Simulation summary

Within r2SCAN, MoSi2-type Al$_{2}$Os (temperature: 300) is found to have a lattice thermal conductivity along c at 300 K by the Boltzmann equation in r2SCAN of 22.76 W/(m K). SmHfF$_{7}$ (samarium hafnium fluoride) (P2$_{1}$, monoclinic) (temperature: 300) was studied in r²SCAN+rVV10, where its lattice thermal conductivity along c at 300 K by the Boltzmann equation in r2SCAN equals 1.05 W/(m K).